First-principles data

hexagonal MgHgI$_2$ (P6$_3$/mmc), neutral vacant mercury site, vs. pure elements, 32 atoms/cell by DFT (PBEsol) -> E$_f$ -0.32 eV
trigonal Pt$_3$TeS$_2$Se$_3$ (P3m1), neutral native selenium interstitial, vs. pure elements, 36 atoms/cell by DFT (r2SCAN) (remark: doubtful: it includes the strain energy of another functional's geometry) -> E$_f$ 2.20 eV
triclinic Ba$_5$Mg$_4$In$_4$ (P$\bar{1}$), neutral hydrogen interstitial, vs. pure elements, 26 atoms/cell by MACE-MPA-0 (machine-learned potential) -> E$_f$ -0.71 eV
tetragonal Zr$_3$Fe$_2$Rh (P4/mmm), neutral vacant zirconium site (next to 8 Fe and 6 Zr), vs. pure elements, 24 atoms/cell by DFT (PBEsol) -> E$_f$ 3.53 eV
hexagonal NbPtGe (P$\bar{6}$m2), neutral germanium-on-niobium antisite, vs. pure elements, 36 atoms/cell by DFT (LDA) (remark: doubtful: it includes the strain energy of another functional's geometry) -> E$_f$ 1.33 eV
InGa7As8 (Pm), neutral H interstitial, 32-atom cell, from the pure elements by r2SCAN+D3(BJ) (remark: doubtful: it includes the strain energy of another functional's geometry) -> E$_f$ 1.76 eV
tetragonal Hf$_2$TiZrO$_8$ (I$\bar{4}$), neutral zirconium-on-hafnium antisite (8-fold site), vs. pure elements, 48 atoms/cell by DFT (r2SCAN) (remark: doubtful) -> E$_f$ 0.12 eV
tetragonal Ca$_3$YPt$_4$ (I4/mmm), neutral vacant platinum site, vs. pure elements, 32 atoms/cell by r2SCAN+SOC (remark: doubtful: it includes the strain energy of another functional's geometry) -> E$_f$ 1.43 eV